{"compound": "orthorhombic Ni5 Ru1 Ta1 W1", "space_group": "Amm2, no. 38", "method": "vdW-DF-cx", "density of electronic states g(E) within roughly 0.2 eV on either side of the Fermi level [states/eV per atom]": 0.674}
{"compound": "cubic Fe4 Ir1 Ti1", "space_group": "F4̄3m, no. 216", "system": "ε_[001] = +2.4%, uniaxial", "method": "vdW-DF-cx", "density of electronic states g(E) within roughly 0.2 eV on either side of the Fermi level [states/eV per atom]": 1.201, "spin polarization near EF [%]": -12.14, "largest local spin magnetic moment μ_spin [μB]": 1.693}
{"compound": "ScHf2TaC4", "space_group": "P2/m", "method": "BEEF-vdW", "density of electronic states g(E) within roughly 0.2 eV on either side of the Fermi level [states/eV per atom]": 0.153}
{"compound": "monoclinic C1 Ge3 Si2", "space_group": "Cm, no. 8", "system": "(001)-plane biaxial strain: -1%", "method": "GFN1-xTB (tight binding)", "density of electronic states g(E) within roughly 0.2 eV on either side of the Fermi level [states/eV per atom]": 0.048, "E(ε) − E(0) [meV atom⁻¹]": 2.206, "mean biaxial stress (tension positive) [GPa]": -1.822}
{"compound": "orthorhombic O5 Sr2 Ti2", "space_group": "Pmmm, no. 47", "method": "optPBE-vdW", "density of electronic states g(E) within roughly 0.2 eV on either side of the Fermi level [states/eV per atom]": 0.359}
{"compound": "rhombohedral As4 Te3", "space_group": "R3̄m, no. 166", "system": "(0001)-plane biaxial strain: +1.6%", "method": "OFR2", "density of electronic states g(E) within roughly 0.2 eV on either side of the Fermi level [states/eV per atom]": 0.068}
{"compound": "Mg2La3Sn", "space_group": "Cmmm", "system": "+2.4% uniaxial strain along [010]", "method": "HSE06", "density of electronic states g(E) within roughly 0.2 eV on either side of the Fermi level [states/eV per atom]": 0.682}
{"compound": "orthorhombic Al2 Co2 Pt1 Ti1", "space_group": "Amm2, no. 38", "system": "at the lattice parameters of TiCo₂NiAl₂", "method": "r2SCAN", "density of electronic states g(E) within roughly 0.2 eV on either side of the Fermi level [states/eV per atom]": 0.293, "spin polarization near EF [%]": 75.84, "largest local spin magnetic moment μ_spin [μB]": 1.109}
{"compound": "trigonal Ni2 Pt1 Ru6", "space_group": "P3̄m1, no. 164", "system": "under 3 GPa pressure", "method": "PBEsol", "density of electronic states g(E) within roughly 0.2 eV on either side of the Fermi level [states/eV per atom]": 1.251}
{"compound": "hexagonal palladium diselenide (PdSe₂)", "space_group": "P6₃/mmc, no. 194", "method": "optPBE-vdW", "density of electronic states g(E) within roughly 0.2 eV on either side of the Fermi level [states/eV per atom]": 0.607, "energy relative to the 1T phase [meV atom⁻¹]": 247.5}
{"compound": "MoTaS2Se2", "space_group": "P-6m2", "method": "optB88-vdW", "density of electronic states g(E) within roughly 0.2 eV on either side of the Fermi level [states/eV per atom]": 0.467}
{"compound": "tetragonal Cu1 Pt2 Sc1", "space_group": "P4/mmm, no. 123", "method": "WC", "density of electronic states g(E) within roughly 0.2 eV on either side of the Fermi level [states/eV per atom]": 0.167, "mean Fermi velocity ⟨vF⟩ [10⁵ m/s]": 5.346}
{"compound": "trigonal ordered Zr₁.₅Ti₀.₅CSn", "space_group": "P3m1, no. 156", "method": "SOGGA11", "density of electronic states g(E) within roughly 0.2 eV on either side of the Fermi level [states/eV per atom]": 0.452}
{"compound": "tetragonal Ga2 Hf2 Nb1", "space_group": "P4/mbm, no. 127", "system": "at the lattice parameters of Ta₂NbGa₂", "method": "PBEsol", "density of electronic states g(E) within roughly 0.2 eV on either side of the Fermi level [states/eV per atom]": 0.752, "isotropic shear modulus μ (Hill approximation) [GPa]": 112.5, "E_VRH [GPa]": 286.9, "single-crystal elastic constant C11 [GPa]": 351.8, "single-crystal elastic constant C12 [GPa]": 143.8, "single-crystal elastic constant C13 [GPa]": 159.3}
{"compound": "Rb3CrS4", "space_group": "I-43m", "system": "on the lattice of Rb3CrSe4", "method": "PBEsol", "density of electronic states g(E) within roughly 0.2 eV on either side of the Fermi level [states/eV per atom]": 0.555, "spin polarization near EF [%]": 99.97, "largest local spin magnetic moment μ_spin [μB]": 0.986}
{"compound": "ThBi", "space_group": "Pm-3m", "method": "LDA", "density of electronic states g(E) within roughly 0.2 eV on either side of the Fermi level [states/eV per atom]": 1.067, "mean Fermi velocity ⟨vF⟩ [10⁵ m/s]": 3.777}
{"compound": "tetragonal Hf4 N4 W1", "space_group": "I4/m, no. 87", "system": "(100)-plane biaxial strain: +3.6%", "method": "r2SCAN", "density of electronic states g(E) within roughly 0.2 eV on either side of the Fermi level [states/eV per atom]": 0.185, "mean biaxial stress (tension positive) [GPa]": 16.02}
{"compound": "tetragonal Ag2 Ca3 Ga1", "space_group": "P4/mmm, no. 123", "method": "OFR2", "density of electronic states g(E) within roughly 0.2 eV on either side of the Fermi level [states/eV per atom]": 0.601}
{"compound": "monoclinic Au2 Cl1 F3", "space_group": "C2, no. 5", "method": "r²SCAN+SOC", "density of electronic states g(E) within roughly 0.2 eV on either side of the Fermi level [states/eV per atom]": 0.234}
{"compound": "Rh4CuAl5", "space_group": "P4/mmm", "system": "-1.2% biaxial strain in the (001) plane", "method": "LAK", "remark": "doubtful", "density of electronic states g(E) within roughly 0.2 eV on either side of the Fermi level [states/eV per atom]": 0.212}
{"compound": "rhombohedral Bi1 Sb2 Te4", "space_group": "R3̄m, no. 166", "method": "LDA (VWN)", "remark": "doubtful", "density of electronic states g(E) within roughly 0.2 eV on either side of the Fermi level [states/eV per atom]": 0.566}
{"compound": "monoclinic Mn1 Os1 Si2", "space_group": "P2₁, no. 4", "system": "under 3 GPa pressure", "method": "r2SCAN", "density of electronic states g(E) within roughly 0.2 eV on either side of the Fermi level [states/eV per atom]": 0.591, "spin polarization near EF [%]": 9.19, "largest local spin magnetic moment μ_spin [μB]": 2.266}
{"compound": "tetragonal Al6 Lu1 Y1", "space_group": "P4/mmm, no. 123", "method": "LDA", "density of electronic states g(E) within roughly 0.2 eV on either side of the Fermi level [states/eV per atom]": 0.343}
{"compound": "hexagonal Ni1 Pt3", "space_group": "P6₃/mmc, no. 194", "system": "under 8 GPa pressure", "method": "TASK", "density of electronic states g(E) within roughly 0.2 eV on either side of the Fermi level [states/eV per atom]": 1.553, "spin polarization near EF [%]": -52.03, "largest local spin magnetic moment μ_spin [μB]": 0.912}